MACE-MPA-0 (machine-learned potential) gives the (10-10) surface of Pb4S2SeTe [R-3m] (6.2 Å film) a surface formation energy of 0.31 J m⁻².
r2SCAN+D3(BJ)-ATM gives a (110)-oriented Rh4IrNb5 surface [P4/mmm] (4.0 Å thick film) an electron work function of 4.23 eV.
SG4 gives a (100)-oriented Cu7Rh3 surface [C2/m] (12.9 Å thick film) (remark: doubtful) a DOS within ~0.2 eV of E_F of 1.081 states/eV per atom.
HISS predicts that NiPdAuZn [Pmmm] (remark: doubtful: the cell isn't fully relaxed) has a polycrystalline longitudinal sound velocity of 4.327 km/s, an aggregate shear-wave velocity V_S of 2.294 km/s and an elastic Debye temperature θ_D of 312.7 K.
LDA gives a (001)-oriented Pd4PtTa2 surface [C2/m] (12.6 Å thick film) (remark: doubtful: it includes the strain energy of another functional's geometry) a surface formation energy of 3.04 J m⁻².
PBEsol predicts that a neutral In antisite on the Ta site in InTa3 [Pm-3n] (simulation box of 32 atoms) has a DOS within ~0.4 eV of E_F of 1.005 states/eV per atom.
r2SCAN gives the (0001) surface of YZr3 [P63/mmc] (7.8 Å film) a DOS within ~0.2 eV of E_F of 1.589 states/eV per atom.
HSE06 predicts that a (110)-oriented Ag2Au5 surface [C2/c] (9.3 Å thick film) has a DOS within ~0.2 eV of E_F of 0.238 states/eV per atom.
r2SCAN predicts that a (110)-oriented ZrTl4Te4 surface [C2/m] (16.2 Å thick film) has a CBM depth below vacuum of 3.77 eV.
r2SCAN gives a (100)-oriented surface of okayamalite (Ca2B2SiO7) (7.1 Å thick film) a CBM depth below vacuum of 0.87 eV.
r2SCAN predicts that Ga on the Al site in Al2Sc6N [Fm-3m] (site fraction 1/8) has a substitution energy E_sub of -0.35 eV.
PBEsol+DMFT predicts that a neutral O vacancy defect (4-fold site) in FeBaS2O8 [P-3] (simulation box of 36 atoms) has a largest long-lived d-shell local moment in the paramagnetic state of 3.863 μB and a largest instantaneous d-electron local moment of 3.881 μB.
r2SCAN+SOC gives a (010)-oriented Zr2Hf5N2 surface [C2/m] (4.4 Å thick film) an electron work function of 3.42 eV.
PBEsol gives Bi2ZnSrBa [Cmc21] (remark: doubtful: the gap is so narrow that the bands may be crossed or inverted) a calculated band gap of 0.10 eV.
LDA gives I substituting for Te (4-fold site) in Sc3Te4 [Pbam] (1 in 16) a DOS within ~0.4 eV of E_F of 0.507 states/eV per atom.
r2SCAN gives a neutral N vacancy defect (next to 4 Cr and 2 Ti) in Ti3CrC2N2 [P4mm] (simulation box of 32 atoms) a DOS within ~0.4 eV of E_F of 0.211 states/eV per atom, a net spin magnetic moment per cell of 0.000 μB and a max. atomic spin moment m_s of 2.484 μB.
r2SCAN+rVV10 predicts that a (010)-oriented Al5GaCo6 surface [Cmmm] (18.0 Å thick film) has a calculated band gap of 0.00 eV.
r2SCAN gives a neutral P vacancy in PdSi3P4 [I-42m] (32-atom cell, from the pure elements) a ΔE_f of 1.34 eV.
PBEsol predicts that In6GaBi [P4/mmm] has a ΔE_f of 0.02 eV atom⁻¹.
HSE03 gives YbCoIn5 [P4/mmm] (remark: doubtful) a DOS within ~0.4 eV of E_F of 0.385 states/eV per atom.
r2SCAN predicts that a (110)-oriented GaNi2Ta surface [Fm-3m] (6.3 Å thick film) has a surface formation energy of 2.12 J m⁻².
HSE06 predicts that a neutral Sc vacancy (site 2 of 2) in Sc3SeS2 [Immm] (30-atom cell, from the pure elements) (remark: doubtful: it includes the strain energy of another functional's geometry) has a ΔE_f of 0.37 eV.
vdW-DF-cx gives the (11-20) surface of Rh2Co3Ni [P3m1] (6.4 Å film) an electron work function of 4.29 eV.
PBEsol predicts that AgPdSr2 [P4/mmm] has a DOS within ~0.4 eV of E_F of 0.480 states/eV per atom.